First-principles data

Formula; Symmetry; System; Method; Remark; Result
wurtzite AlN; P63mc; C on N's site, charge 0, spin 1/2, about Cs symmetry, nucleus: Al with 4 N at 1.89 to 1.91 Å, 2.98 Å from the atom with the most spin; DFT-HSE06; the isotropic part lacks core polarization; "aluminum-27 A-tensor principal value closest to zero 3.47 MHz; aluminum-27 A-tensor principal value ranked second by magnitude 3.57 MHz; largest-magnitude principal component of A(²⁷Al) 4.58 MHz"
slab of Si0.5Ge0.5(100)-(2×1) with each dimer atom's dangling bond saturated by one H and a further 0.8 O atoms adsorbed per nm²; -; A = 1.23 nm² per surface cell; r2SCAN+rVV10; "a rebuilt layer, which a real surface needn't reach; one random arrangement of the alloy; this method missed its lab check on level shifts"; change in the vacuum level from the unmodified surface, with potentials aligned deep in the slab 0.04 eV
solid Rh(C16H27)(C2H4)2 (C16H27 has SMILES Cc1c(C(C)C)c(C(C)C)[c-](C)c1C(C)C); -; molecular solid, space group: P21/c, formula units per primitive cell: 4; r2SCAN-D4//rev-vdW-DF2; the same calculation in rev-vdW-DF2 missed its lab check on differences between like compounds; "magnitude of the static lattice energy (vibrations neglected) 101.9 kJ mol⁻¹; subl. enthalpy (298 K, ΔE_static − 2RT approximation) 97.0 kJ mol⁻¹; static sublimation energy (D4 dispersion term only) 74.8 kJ mol⁻¹"
a Si dangling bond (backed by two Ge and one Si) with added S near the interface of HfO2/SiO2 on Si0.75Ge0.25(001) strained to Si; -; 0.6 Å into the Si0.75Ge0.25 from interface 4, the lower (001) face of Si0.75Ge0.25 against SiO2; DFT-r2SCAN; "one site in one model; the site was built around H, so may be tight; a lower structure may be missing; not checked against measurements"; Eb(S) at constant q = 0 (vs. free S atom, Eb > 0 means bound) 3.12 eV
the reaction CH3CH2CH2CH3* → CH3CH2CH2CH2* + H* on Al/Ni-terminated NiAl(110); -; -; harmonic transition-state theory on r2SCAN+rVV10//rev-vdW-DF2; the same calculation in rev-vdW-DF2 missed its lab check on barriers; "decadic logarithm of the forward rate coefficient in s⁻¹ at 200 °C -0.2; decadic logarithm of the forward rate coefficient in s⁻¹ at 300 °C 1.9; decadic logarithm of the forward rate coefficient in s⁻¹ at 400 °C 3.4; log10 kb (s⁻¹ per site, unit coverages) at 300 °C 6.9; base-10 logarithm of the reactive sticking coefficient at 300 °C -10.5"
Y-doped wurtzite Al0.67Sc0.33N with Y on 2.08% of cation sites; -; zero stress, one Al31Sc16YN48 SQS supercell, coherent switching path through the planar layered-hexagonal structure; HSE06 on r2SCAN+rVV10 geometries; not checked against measurements; ΔEsw (switching barrier) 83.3 meV per formula unit
a free-standing (111) film of 5 cation layers cut from polar orthorhombic (Pca21) Hf0.5Zr0.5O2; -; polar axis c, Hf and Zr in alternate planes, 1×2 cell, with 1 × (F⁻ added on the positive face and O replaced by F on the negative face) per 91 Å² cell; r2SCAN+rVV10; not checked against measurements; "mean bond length of F bound to 1 cation (at the polarization's positive face) 1.93 Å; mean Bader charge of F bound to 1 cation (at the polarization's positive face) -0.72 e; ⟨M–O⟩ bond length of 2-coordinated O at the positive polar (P⁺) termination 2.03 Å; average Bader charge of O_2c on the P+ surface -1.28 e; ⟨M–O⟩ bond length of 3-coordinated O at the positive polar (P⁺) termination 2.16 Å; average Bader charge of O_3c on the P+ surface -1.34 e"
(0001) face of bare ruthenium; -; ordered monolayer of the thiol C11H22S (R-SH → RS* + ½ H2, R = undec-10-enyl), molecular coverage 4.54 nm⁻², 2 per periodic cell; r2SCAN+rVV10 on rev-vdW-DF2 geometries; not checked against measurements; "energy change per molecule on reaction of the gas with the uncoated surface (negative if energy is released) -3.20 eV; Φ_bare 5.16 eV"
a-InGaZnO4 cooled at a rate of 270 × 10¹² K/s; -; "O atom (neighbours Ga at 1.79 Å (which has 4 O), Zn at 1.93 Å (4 O), Zn at 1.99 Å (4 O); 2.6 Å from the defect) at interstitial H (charge -1; as H on metal; nearest metals Ga at 1.6 Å, Ga at 2.0 Å, In at 2.6 Å, Zn at 3.5 Å and Zn at 3.5 Å)"; DFT-r2SCAN; "not checked against measurements; a learned potential made the glass; usually not the lowest form at this charge; without the cell's charged background, about 0.2 eV higher per unit of positive charge; with the core hole its sign may differ"; "initial-state ΔBE(O 1s) vs. the O mean in the defect-free film -0.69 eV; O 1s BE shift (initial state only, same atom, defective minus pristine) -1.12 eV"
adsorbed SiCl2F on Si-terminated Mo5Si3(110); -; -; RPBE//rev-vdW-DF2; the same calculation in rev-vdW-DF2 missed its lab check; energy of formation from HF(g), SiH4(g), HCl(g) and H2(g) -2.70 eV
OH adsorbed on Mo(110) precovered with 10.7 O per nm²; -; 1.12 nm² cell; rev-vdW-DF2; "this method missed its lab check on clean surfaces; the layer has a lower arrangement that the search missed"; "reaction energy of formation from gaseous H2O and gaseous H2 -1.31 eV; ΔΔE_ads vs. clean surface (positive = weaker binding) 0.10 eV"
β-Si3N4(0001) with 6.0 NH2 and 6.0 NH per nm²; -; "band of the antisymmetric N-H stretch of hydrogen-bonded NH2 bonded to Si (one mode per cell) at the reacting site before the step N-MoF5* + NH3 → N-MoF4(NH2)* + HF (earlier: MoF6 binds at N-H and loses F as HF; one surface proton had also moved), 1.5 nm² cell"; DFT-PBEsol; -; avg. bond length (stretching bonds) 1.025 Å
an O vacancy with added Cl near the interface of amorphous SiO2 on amorphous InGaZnO4 (model 2); -; 1.7 Å into the amorphous SiO2 from interface 1; TASK; "one site in one model; one charge is only metastable; a nearby site is lower; a lower state of another sort isn't counted; the same calculation in HSE06 missed its lab check"; (+1/0) charge transition level above the VBM of amorphous InGaZnO4 3.09 eV
hydroxylated α-cristobalite SiO2(101) (single silanols, 4.9 OH/nm²); -; "N atom (in C6H18HfN3; bonded to 2 H and Hf; accepting an H bond from O) of the adsorbed product of the step O-Hf(NEtMe)3* + NH3 → O-Hf(NH2)(NEtMe)2* + HNEtMe (earlier: Hf(NEtMe)4 binds at O-H and loses NEtMe as HNEtMe), 0.61 nm⁻² coverage"; r2SCAN+rVV10; the product may have lower forms; "bond length d(N-H) 1.01 Å; bond length d(N-Hf) 2.10 Å; H-to-acceptor distance in the hydrogen bond received from oxygen 1.68 Å; height along the surface normal, measured from the adsorbate-free slab's topmost heavy atom 1.5 Å"
gas-phase reaction Si(OCH3)3(CH2CH2CH3) + cyclo[CH2SiH2CH2SiH2] → Si(OCH3)2(CH2CH2CH3)(CH2SiH2CH2SiH2OCH3); -; "second reactant: a molecular model of a carbosilane ring of two Si; surface modeled: a low-k organosilicate"; ωB97M-V//ωB97X-D3(BJ); not checked against measurements; "ΔrH(298 K) -87.2 kJ mol⁻¹; reaction Gibbs energy ΔrG at 100 °C and 1 bar -23.5 kJ mol⁻¹; reaction Gibbs energy ΔrG at 200 °C and 1 bar -5.3 kJ mol⁻¹; reaction Gibbs energy ΔrG at 300 °C and 1 bar 13.0 kJ mol⁻¹; reaction Gibbs energy ΔrG at 400 °C and 1 bar 31.4 kJ mol⁻¹"
gas-phase reaction [ZnCl(SH)]2 → 2 ZnCl(SH); -; -; PBE0-D3(BJ); not checked against measurements; "heat of dissociation at 298 K 103.1 kJ mol⁻¹; reaction entropy change at 298 K, 1 bar 172 J/(mol K)"
single gas-phase pair of neutral B and Kr atoms; -; lowest-energy electronic state found; scalar-relativistic r2SCAN; -; "energy of the HOMO with the atoms 0.4 Å apart -3.13 eV; energy of the HOMO with the atoms 0.45 Å apart -3.11 eV; energy of the HOMO with the atoms 0.5 Å apart -3.09 eV; energy of the HOMO with the atoms 0.6 Å apart -3.39 eV; energy of the HOMO with the atoms 0.7 Å apart -3.25 eV; energy of the HOMO with the atoms 0.8 Å apart -3.58 eV"
interfacial Mn at coincident Ru(0001)/3C-SiC(111) (Si-terminated); -; solute on the most open Ru site, one per 0.76 nm², 4:3 cell match, 30° rotation, SiC strain 1.4% and 1.4%; DFT-r2SCAN; "not checked against measurements; an idealized interface, with no sites tried inside the SiC"; ΔE_seg (bulk Ru substitutional reference, negative = exothermic segregation) -0.54 eV
Cu4/4H-SiC(0001):H (one H on each top-layer Si); -; most stable flat-lying geometry; r2SCAN+rVV10; -; "shortest intracluster Cu–Cu distance 2.21 Å; nearest-neighbor distance to a surface H atom 1.55 Å; overall charge state of the cluster from Bader charge analysis -0.02 e; total Hirshfeld spin moment of the cluster 0.0 Bohr magnetons; adhesion energy relative to the free cluster frozen in its supported geometry (positive = bound) 1.53 eV"
a-HfO2 with a surface OH coverage of 6.7 per nm²; -; "reaction O-H* + HfCp(NMe2)3 → O-Hf(C5H5)(NMe2)2* + HNMe2 (HfCp(NMe2)3 = (cyclopentadienyl)tris(dimethylamido)hafnium) at a full inhibitor layer of trichloro(propyl)silane (bound by Si(nPr)Cl3 + H* → SiC3H7Cl2* + HCl; 2.5 per nm²), less one molecule per cell,, 1.19 nm² supercell, gas pressure 10 Pa"; transition-state theory on optB88-vdW//r2SCAN+rVV10; "not checked against measurements; a surface atom is drawn up, over an unknown barrier; from a constrained structure, not a true saddle; one patch of a glass that a learned potential made; the top may be a constrained point on the way into the layer; with estimated vibrations"; "Arrhenius activation energy of the surface reaction starting from the adsorbed state at 250 °C 1.35 eV; log10(k/s⁻¹) from the adsorbed state at 250 °C -4.9; decadic logarithm of the reverse reaction rate constant, k in s⁻¹, at 250 °C 5.4; log10 of the reaction probability per surface collision at 250 °C -11.5"
one Pd adatom on free-standing monolayer 1H-MoS2 with two S vacancies, one per face at the closest possible separation, under 6% biaxial tensile strain; -; at the top of the penetration barrier; r2SCAN+rVV10; -; "distance of the atom from the monolayer mid-plane 0.37 Å; Bader charge of Pd -0.62 e; minimum Pd–Mo distance 2.40 Å; deformation energy of the sheet 0.59 eV"
oxygen vacancy near the a-Al2O3/a-InGa3Zn2O8 interface; -; depth in a-Al2O3 = 1.2 Å, relative to interface 1; DFT-HSE06; "one site in one model; one charge is only metastable; a nearby site is lower; a lower state of another sort isn't counted; includes a wider rearrangement of the stack; a lower structure may be missing; this method missed its lab check"; "(+2/+1) charge transition level above the VBM of amorphous InGa3Zn2O8 3.53 eV; (+2/0) charge transition level above the VBM of amorphous InGa3Zn2O8 3.11 eV"
reaction Rh(SiH3)(CO)2(g) + e⁻ → Rh(SiH3)(CO)⁻(g) + CO⁺(g) + e⁻; -; -; B2GP-PLYP-D3(BJ)//ωB97X-D3(BJ); not checked against measurements; thermodynamic threshold (T = 0 K) 14.35 eV
rock-salt MgO with 2 Be for Mg in 16 formula units; -; one quasi-random cell, (001) film at -1% biaxial strain, space group P1, pseudocubic axes a ≤ b; DFT-PBEsol; the same calculation in PBEsol on the r2SCAN+rVV10 structure missed its lab check; "a-axis high-frequency permittivity ε∞ 3.18; ε∞ (E ∥ b) 3.20; high-frequency dielectric constant along c 3.21"
diamond cubic Si; -; As–Se complex (As_{Si}–Se_{Si}), charge +1, atom: Si with 3 Si at 2.33 to 2.35 Å and 1 Se at 2.39 Å, 2.4 Å from the defect; r2SCAN ΔSCF; "such values missed their lab check; one k-point can split like atoms by about 0.3 eV; the frozen core may make Si's shifts 10 to 20% too large"; "Si 2p binding energy shift with respect to the pristine bulk 1.03 eV; initial-state contribution to the Si 2p core-level shift relative to the perfect crystal 1.06 eV; final-state contribution to the Si 2p core-level shift relative to the perfect crystal -0.03 eV"
Au; Fm-3m; 1/2[1-10](111) slip; DFT-r2SCAN; not checked against measurements; "γ_usf, relaxed parallel as well as perpendicular to the slip plane 75.3 mJ/m²; fraction of the full slip at which the generalized stacking fault energy peaks, also relaxed laterally 0.28"
gas-phase reaction Pb(OiPr)4 → Pb(OiPr)3 + OiPr; -; -; a collision-limit estimate on r2SCAN-D4//PBE0-D3(BJ); not checked against measurements; "upper-limit estimate of log10(k∞ / s⁻¹) at T = 200 °C 2.7; upper-limit estimate of log10(k∞ / s⁻¹) at T = 300 °C 5.9; upper-limit estimate of log10(k∞ / s⁻¹) at T = 400 °C 8.1"
the aqueous cleavage of the Si-N bond of Si(NH2)3-NH2 (a cluster model of silicon nitride) by water (helped by acetic acid); -; 3 further explicit waters, etchant at 1 mol/L, associative path; LC-ωPBE-D3(BJ)/SMD//B3LYP-D4; "this method missed its lab check; the change with temperature is unreliable; ωB97M-V's Si-N barriers are far below those from measured etch rates"; base-10 logarithm of the per-bond Eyring rate in s⁻¹ at 80 °C and an etchant concentration of 1 mol L⁻¹ 6.5
polar orthorhombic (Pca21) HfO2 with Al on 12.5% of the cation sites, Ce on 6.25% of the cation sites and compensating vacancies on 3.12% of the O sites; -; stress-free, one quasi-random Hf26Al4Ce2O62 cell, uniform polarization reversal with the polar and spacer layers swapping roles; DFT-PBEsol; "the same calculation in r2SCAN+rVV10 missed its lab check; real films switch at far lower fields"; "ideal coercive field from the steepest point of the switching energy profile, forward 7.8 MV/cm; Ec,int from the path's maximum slope, backward direction 4.0 MV/cm"
formation of CH3COOH and Si(OH)(SiH3)2(OGeH3) from CH3C(O)OOH and Si(OH)(GeH3)(SiH3)2 in aqueous solution; -; 1 M in pure H2O, no dissociation, no explicit solvent waters; DLPNO-CCSD(T)/CBS//B3LYP-D4 plus ωB97M-V/SMD solvation; checked against only a few measurements; free-energy change ΔG from reactants to products at 25 °C -450.7 kJ mol⁻¹
CCHCHCHC on Si-terminated hexagonal MoSi2(10-11); -; -; rev-vdW-DF2; -; "shortest C–Si bond length between adsorbate and surface 1.83 Å; shortest C–Mo bond length between adsorbate and surface 2.36 Å; r_max(C–C), adsorbate-internal bonds 1.42 Å; d_max(C-H) within the adsorbate 1.10 Å"
tetragonal P42/nmc ZrO2 with Si substituting 6.25% of the cations; -; in-plane cell vectors of the polar phase's (001) plane scaled by +2% biaxial strain, own orientation of lowest energy, one special quasi-random Zr30Si2O64 cell; r2SCAN+rVV10; the tetragonal cell is distorted, and is tetragonal only on average; "cell volume normalised by the number of cation sites 34.79 Å^3; average in-plane normal stress, (σ1 + σ2)/2, tension positive 6.1 GPa"